{"compound": "Ti3SiC2", "space_group": "P63/mmc", "system": "(10-12) surface", "method": "r2SCAN meta-GGA", "γ_surf [J/m2]": 2.39}
{"compound": "Al2ScBO6", "space_group": "Pnma", "method": "HSE06 hybrid DFT", "calculated band gap [eV]": 6.57}
{"compound": "oxammite ((NH4)2C2O4·H2O)", "method": "r2SCAN meta-GGA", "net spin moment [Bohr magnetons per atom]": 0.00}
{"compound": "UZnO4", "space_group": "P21/c", "system": "(0 1 0) surface", "method": "r2SCAN meta-GGA", "γ_surf [J/m2]": 0.80}
{"compound": "TaZr2CN2", "space_group": "I4/mmm", "system": "(0 0 1) surface", "method": "the study of adsorption in HSE06+D4 (starting from r2SCAN's structures)", "ΔE_ads of H (HSE06-D4) [eV]": -0.01}
{"compound": "Cu2Si7O15", "space_group": "P21", "method": "r2SCAN meta-GGA", "calculated minimum direct band gap [eV]": 1.96}
{"compound": "BaO", "space_group": "P63/mmc", "method": "r2SCAN meta-GGA", "density [g/cm³]": 5.12, "signed distance to the hull of all other phases (positive above) [meV per atom]": 42, "cohesive energy per atom [eV/atom]": 5.16, "measured": "BaO (Fm-3m): cohesive energy = 983 kJ/mol (298 K, standard enthalpy of atomisation); BaO (cubic, Fm-3m): density = 5.992 g/cm³ (single crystal, 298 K)"}
{"compound": "HgCdSnGeAs4", "space_group": "I-4", "method": "r2SCAN+rVV10", "net spin moment [Bohr magnetons per atom]": 0.00}